{"compound": "Li₂HgPbO₄", "space_group": "I4̄2m", "method": "DFT (PBEsol)", "elastic constant C33 [GPa]": 42.69, "elastic constant C44 [GPa]": 24.31, "Poisson's ratio (Hill average)": 0.358, "longitudinal speed of sound in a polycrystal [km/s]": 3.146, "transverse speed of sound in a polycrystal [km/s]": 1.478, "elastic Debye temperature [K]": 209.8}
{"compound": "Be2Mg2SeTe3", "space_group": "P-4m2", "method": "DFT (PBEsol)", "elastic constant C33 [GPa]": 80.30, "elastic constant C44 [GPa]": 16.42, "Poisson's ratio (Hill average)": 0.334, "longitudinal speed of sound in a polycrystal [km/s]": 4.154, "transverse speed of sound in a polycrystal [km/s]": 2.075, "elastic Debye temperature [K]": 234.8}
{"compound": "ordered Ba₀.₅Ca₀.₅AgZn", "space_group": "P3̄m1", "method": "DFT (PBEsol)", "elastic constant C33 [GPa]": 47.89, "elastic constant C44 [GPa]": 12.02, "Poisson's ratio (Hill average)": 0.352, "longitudinal speed of sound in a polycrystal [km/s]": 3.201, "transverse speed of sound in a polycrystal [km/s]": 1.531, "elastic Debye temperature [K]": 176.9}
{"compound": "HfReS₂Te₂", "space_group": "P3m1", "method": "rVV10", "elastic constant C33 [GPa]": 48.15, "elastic constant C44 [GPa]": 8.84, "Poisson's ratio (Hill average)": 0.356}
{"compound": "ZrGeO₄", "space_group": "I4̄m2", "method": "DFT (PBEsol)", "elastic constant C33 [GPa]": 257.9, "elastic constant C44 [GPa]": 39.72, "Poisson's ratio (Hill average)": 0.361, "longitudinal speed of sound in a polycrystal [km/s]": 7.069, "transverse speed of sound in a polycrystal [km/s]": 3.296, "elastic Debye temperature [K]": 476.9}
{"compound": "W₄Mo₃", "space_group": "R3m", "method": "DFT (PBEsol)", "elastic constant C33 [GPa]": 484.8, "elastic constant C44 [GPa]": 157.4, "Poisson's ratio (Hill average)": 0.293, "longitudinal speed of sound in a polycrystal [km/s]": 5.661, "transverse speed of sound in a polycrystal [km/s]": 3.060, "elastic Debye temperature [K]": 407.5}
{"compound": "CaMg₄Ge₃", "space_group": "P4/mmm", "method": "DFT (PBEsol)", "elastic constant C33 [GPa]": 109.6, "elastic constant C44 [GPa]": 26.37, "Poisson's ratio (Hill average)": 0.251, "longitudinal speed of sound in a polycrystal [km/s]": 5.274, "transverse speed of sound in a polycrystal [km/s]": 3.042, "elastic Debye temperature [K]": 360.4}
{"compound": "NbNiGe", "space_group": "P4/nmm", "method": "DFT (PBEsol)", "elastic constant C33 [GPa]": 317.9, "elastic constant C44 [GPa]": 81.53, "Drude plasma energy (mean over directions) [eV]": 3.651, "Drude plasma energy (in the basal plane) [eV]": 3.002, "Drude plasma energy (along c) [eV]": 4.687, "resistivity times mean free path, ρλ (mean over directions) [10⁻¹⁶ Ω m²]": 11.84}
{"compound": "TiCrSi₃C₅", "space_group": "P3m1", "method": "HSE06 hybrid DFT", "elastic constant C33 [GPa]": 398.9, "elastic constant C44 [GPa]": 60.81, "largest spin moment on one atom [μB]": 2.110, "Poisson's ratio (Hill average)": 0.287, "longitudinal speed of sound in a polycrystal [km/s]": 9.650, "transverse speed of sound in a polycrystal [km/s]": 5.275}
{"compound": "TiVC₂", "space_group": "P6₃/mmc", "method": "DFT (PBEsol)", "elastic constant C33 [GPa]": 461.5, "elastic constant C44 [GPa]": 111.3, "Poisson's ratio (Hill average)": 0.293, "longitudinal speed of sound in a polycrystal [km/s]": 9.378, "transverse speed of sound in a polycrystal [km/s]": 5.072, "elastic Debye temperature [K]": 802.3}
{"compound": "RbTlO₂", "space_group": "R3m", "method": "DFT (PBEsol)", "elastic constant C33 [GPa]": 152.1, "elastic constant C44 [GPa]": 18.05, "Poisson's ratio (Hill average)": 0.345, "longitudinal speed of sound in a polycrystal [km/s]": 3.769, "transverse speed of sound in a polycrystal [km/s]": 1.833, "elastic Debye temperature [K]": 239.7}
{"compound": "ordered Ta₀.₅Nb₀.₅CuSi₂", "space_group": "P4mm", "method": "DFT (PBEsol)", "elastic constant C33 [GPa]": 274.1, "elastic constant C44 [GPa]": 128.1, "Poisson's ratio (Hill average)": 0.242, "longitudinal speed of sound in a polycrystal [km/s]": 6.542, "transverse speed of sound in a polycrystal [km/s]": 3.818, "elastic Debye temperature [K]": 526.4}
{"compound": "Ti₂Ir₃Al", "space_group": "P4/mmm", "method": "HSE06 hybrid DFT", "elastic constant C33 [GPa]": 417.5, "elastic constant C44 [GPa]": 113.3, "Poisson's ratio (Hill average)": 0.288, "longitudinal speed of sound in a polycrystal [km/s]": 5.585, "transverse speed of sound in a polycrystal [km/s]": 3.046, "elastic Debye temperature [K]": 416.8}
{"compound": "Zr₄GaSi", "space_group": "I422", "method": "HSE06 hybrid DFT", "elastic constant C33 [GPa]": 240.9, "elastic constant C44 [GPa]": 99.89, "Poisson's ratio (Hill average)": 0.223, "longitudinal speed of sound in a polycrystal [km/s]": 5.995, "transverse speed of sound in a polycrystal [km/s]": 3.582, "elastic Debye temperature [K]": 436.1}
{"compound": "LaZrSbO₆", "space_group": "P312", "method": "DFT (PBEsol)", "elastic constant C33 [GPa]": 145.9, "elastic constant C44 [GPa]": 56.61, "Poisson's ratio (Hill average)": 0.325, "longitudinal speed of sound in a polycrystal [km/s]": 5.970, "transverse speed of sound in a polycrystal [km/s]": 3.040, "elastic Debye temperature [K]": 417.2}
{"compound": "BaPdInAl2", "space_group": "I4mm", "method": "DFT (PBEsol)", "elastic constant C33 [GPa]": 93.66, "elastic constant C44 [GPa]": 35.58, "Drude plasma energy (mean over directions) [eV]": 4.749, "Drude plasma energy (in the basal plane) [eV]": 5.022, "Drude plasma energy (along c) [eV]": 4.150, "resistivity times mean free path, ρλ (mean over directions) [10⁻¹⁶ Ω m²]": 14.16}
{"compound": "Rh2Ga2Ge", "space_group": "P-3m1", "method": "DFT (PBEsol)", "elastic constant C33 [GPa]": 234.0, "elastic constant C44 [GPa]": 48.70, "Poisson's ratio (Hill average)": 0.362, "longitudinal speed of sound in a polycrystal [km/s]": 4.967, "transverse speed of sound in a polycrystal [km/s]": 2.309, "elastic Debye temperature [K]": 311.3}
{"compound": "Y₃Sc₃PtSi₂", "space_group": "P6̄2m", "method": "DFT (PBEsol)", "elastic constant C33 [GPa]": 114.9, "elastic constant C44 [GPa]": 62.73, "Poisson's ratio (Hill average)": 0.308, "longitudinal speed of sound in a polycrystal [km/s]": 4.956, "transverse speed of sound in a polycrystal [km/s]": 2.611, "elastic Debye temperature [K]": 310.3}
{"compound": "NaCu4P3", "space_group": "R-3m", "method": "DFT (PBEsol)", "elastic constant C33 [GPa]": 98.71, "elastic constant C44 [GPa]": 26.27, "Poisson's ratio (Hill average)": 0.323, "longitudinal speed of sound in a polycrystal [km/s]": 4.734, "transverse speed of sound in a polycrystal [km/s]": 2.421, "elastic Debye temperature [K]": 322.9}
{"compound": "Ca₂PtAu", "space_group": "P4/mmm", "method": "DFT (PBEsol)", "elastic constant C33 [GPa]": 93.02, "elastic constant C44 [GPa]": 34.51, "Drude plasma energy (mean over directions) [eV]": 5.745, "Drude plasma energy (in the basal plane) [eV]": 5.785, "Drude plasma energy (along c) [eV]": 5.664, "resistivity times mean free path, ρλ (mean over directions) [10⁻¹⁶ Ω m²]": 12.87}
{"compound": "LaCuAl₆", "space_group": "P4/mmm", "method": "r2SCAN meta-GGA", "elastic constant C33 [GPa]": 158.8, "elastic constant C44 [GPa]": 59.28, "Poisson's ratio (Hill average)": 0.256, "longitudinal speed of sound in a polycrystal [km/s]": 6.096, "transverse speed of sound in a polycrystal [km/s]": 3.491, "elastic Debye temperature [K]": 431.5}
{"compound": "LuRuIrGa₂", "space_group": "I4̄m2", "method": "HSE06 hybrid DFT", "elastic constant C33 [GPa]": 200.6, "elastic constant C44 [GPa]": 0.62, "Poisson's ratio (Hill average)": 0.426, "longitudinal speed of sound in a polycrystal [km/s]": 3.829, "transverse speed of sound in a polycrystal [km/s]": 1.379, "elastic Debye temperature [K]": 179.4}
{"compound": "HfNb₅C₃N₃", "space_group": "P3m1", "method": "DFT (PBEsol)", "elastic constant C33 [GPa]": 608.9, "elastic constant C44 [GPa]": 153.7, "Poisson's ratio (Hill average)": 0.256, "longitudinal speed of sound in a polycrystal [km/s]": 7.755, "transverse speed of sound in a polycrystal [km/s]": 4.444, "elastic Debye temperature [K]": 662.9}
{"compound": "SrCaNH", "space_group": "R3m", "method": "DFT (PBEsol)", "elastic constant C33 [GPa]": 72.22, "elastic constant C44 [GPa]": 26.95, "Poisson's ratio (Hill average)": 0.216, "longitudinal speed of sound in a polycrystal [km/s]": 5.269, "transverse speed of sound in a polycrystal [km/s]": 3.170, "elastic Debye temperature [K]": 403.5}
{"compound": "NaBaSrO6I", "space_group": "R3", "method": "r2SCAN meta-GGA", "elastic constant C33 [GPa]": 99.58, "elastic constant C44 [GPa]": 18.52, "Poisson's ratio (Hill average)": 0.294, "longitudinal speed of sound in a polycrystal [km/s]": 4.301, "transverse speed of sound in a polycrystal [km/s]": 2.325, "elastic Debye temperature [K]": 295.4}
{"compound": "TaMoRh₆", "space_group": "P6̄m2", "method": "DFT (PBEsol)", "elastic constant C33 [GPa]": 568.8, "elastic constant C44 [GPa]": 133.5, "Poisson's ratio (Hill average)": 0.279, "longitudinal speed of sound in a polycrystal [km/s]": 6.181, "transverse speed of sound in a polycrystal [km/s]": 3.420, "elastic Debye temperature [K]": 470.7}
{"compound": "Ba₃Ta₂O₈", "space_group": "R3̄m", "method": "DFT (PBEsol)", "elastic constant C33 [GPa]": 187.5, "elastic constant C44 [GPa]": 19.87, "Poisson's ratio (Hill average)": 0.348, "longitudinal speed of sound in a polycrystal [km/s]": 4.022, "transverse speed of sound in a polycrystal [km/s]": 1.944, "elastic Debye temperature [K]": 252.6}
{"compound": "Sc₂NbSi₂", "space_group": "P4/mbm", "method": "DFT (PBEsol)", "elastic constant C33 [GPa]": 157.0, "elastic constant C44 [GPa]": 99.90, "Poisson's ratio (Hill average)": 0.211, "longitudinal speed of sound in a polycrystal [km/s]": 7.274, "transverse speed of sound in a polycrystal [km/s]": 4.400, "elastic Debye temperature [K]": 558.6}
{"compound": "Na2Ba", "space_group": "P63/mmc", "method": "DFT (PBEsol)", "elastic constant C33 [GPa]": 18.25, "elastic constant C44 [GPa]": 5.72, "Poisson's ratio (Hill average)": 0.229, "longitudinal speed of sound in a polycrystal [km/s]": 2.715, "transverse speed of sound in a polycrystal [km/s]": 1.609, "elastic Debye temperature [K]": 150.8}
{"compound": "WV₂TaC₄", "space_group": "R3m", "method": "DFT (PBEsol)", "elastic constant C33 [GPa]": 563.6, "elastic constant C44 [GPa]": 239.8, "Poisson's ratio (Hill average)": 0.241, "longitudinal speed of sound in a polycrystal [km/s]": 7.452, "transverse speed of sound in a polycrystal [km/s]": 4.354, "elastic Debye temperature [K]": 673.9}
{"compound": "TiWAlC", "space_group": "P3̄m1", "method": "DFT (PBEsol)", "elastic constant C33 [GPa]": 319.6, "elastic constant C44 [GPa]": 149.9, "Poisson's ratio (Hill average)": 0.213, "longitudinal speed of sound in a polycrystal [km/s]": 6.290, "transverse speed of sound in a polycrystal [km/s]": 3.797, "elastic Debye temperature [K]": 528.2}
{"compound": "RbHg4P2Bi", "space_group": "R-3m", "method": "DFT (PBEsol)", "elastic constant C33 [GPa]": 50.16, "elastic constant C44 [GPa]": 6.70, "Poisson's ratio (Hill average)": 0.344, "longitudinal speed of sound in a polycrystal [km/s]": 2.518, "transverse speed of sound in a polycrystal [km/s]": 1.228, "elastic Debye temperature [K]": 135.3}